First-principles data

According to r²SCAN, monoclinic Li16FeTi6NbSi8O39(O2) [Pm] has a ρ_calc of 3.20 g cm⁻³, a signed distance to the hull of all other phases (positive above) of 26 meV/atom and a crystal binding energy relative to isolated atoms of 5.79 eV per atom.
At the r²SCAN level, orthorhombic Co9Pd [Amm2] shows a ρ_calc of 9.48 g cm⁻³, a signed distance to the hull of all other phases (positive above) of 50 meV/atom, a crystal binding energy relative to isolated atoms of 4.62 eV per atom and an electronic DOS g(EF) of 0.78 per eV per atom.
According to r²SCAN, hexagonal ScNi4Si3 [P63/mmc] has a ρ_calc of 6.21 g cm⁻³, a signed distance to the hull of all other phases (positive above) of 123 meV/atom, a crystal binding energy relative to isolated atoms of 5.17 eV per atom and an electronic DOS g(EF) of 0.47 per eV per atom.
At the r2SCAN+DMFT at 600 K, paramagnetic level, orthorhombic RuOs2O6 [Pnnm] shows a DMFT quasiparticle mass enhancement m*/mb of 1.06, a coefficient of the T-linear electronic heat capacity per formula unit in DMFT of 14.7 mJ/(mol K²), a max. local √⟨m_z²⟩ (DMFT) of 1.36 Bohr magnetons, a maximum single-axis long-lived local moment of the paramagnetic phase from DMFT of 0.18 Bohr magnetons and an energy gap from paramagnetic DMFT of 0.0 eV.
At the r²SCAN level, tetragonal CoTa2O7 [I-4m2] (remark: the magnetic order is undecided) shows a maximum local moment m_max of 0.52 Bohr magnetons, a magnetic polarization J of 0.09 T, an absolute DOS spin polarization at EF of 82 % and a ferromagnetic stabilization energy relative to the lowest competing magnetic order of 0.0 meV per magnetic atom.
According to HSE06 with spin-orbit coupling, SrPb3OSe3 [P4/mmm] has a HSE06+SOC band gap of 0.00 eV and an E_inv (HSE06, negative for inverted bands) of -0.31 eV.
At the r²SCAN level, cubic Co3Ni [Pm-3n] shows an incompressibility of 214 GPa.
According to r²SCAN, rhombohedral Hf2W3Zn [R-3m] has a ΔHf of -0.02 eV per atom.
At the r²SCAN level, the (01-15) surface of SrZrO3 [R-3c] (remark: perhaps lowered by a distortion) shows a surface formation energy of 1.37 J/m².
At the r²SCAN level, rhombohedral Sr5Ni2Pd11 [R-3m] shows a shear modulus of elasticity of 38 GPa and an E of 101 GPa.
According to r2SCAN+rVV10, trigonal ScTi3Se6S2 [P-3m1] has a shear modulus of elasticity of 22 GPa and an E of 57 GPa.
At the r2SCAN+U level, monoclinic Na2V6O15 [P21/m] (element: Na) shows an average voltage for full Na extraction of 3.57 V.
At the r²SCAN level, SrNi4Si [P21/m] shows a ρ_calc of 6.21 g cm⁻³, a signed distance to the hull of all other phases (positive above) of 53 meV/atom, a crystal binding energy relative to isolated atoms of 4.46 eV per atom and an electronic DOS g(EF) of 0.64 per eV per atom.
At the GGA-PBEsol level, tetragonal Y2V2Ge2C [I4/mmm] shows a shear modulus of elasticity of 81 GPa and an E of 199 GPa.
According to PBEsol+DMFT at 600 K with a fixed double counting, paramagnetic, cubic Fe3Ga4Ge3 [Im-3m] (double counting: fixed, bands: pbesol, kelvin: 600) has an energy gap from paramagnetic DMFT of 0.0 eV, a DMFT quasiparticle mass enhancement m*/mb of 2.16, a coefficient of the T-linear electronic heat capacity per formula unit in DMFT of 75.9 mJ/(mol K²), a maximum single-axis long-lived local moment of the paramagnetic phase from DMFT of 0.89 Bohr magnetons and a max. local √⟨m_z²⟩ (DMFT) of 1.86 Bohr magnetons.
At the r²SCAN level, orthorhombic Ta (tantalum) [Cmmm] (spin-unpolarized) shows a ρ_calc of 16.26 g cm⁻³, a crystal binding energy relative to isolated atoms of 7.93 eV per atom and an electronic DOS g(EF) of 0.61 per eV per atom. Experiment gives Ta (Im-3m) a cohesive energy of 783 kJ/mol (atomisation enthalpy). Experiment gives Ta (cubic, Im-3m) a density of 16.6 g/cm³.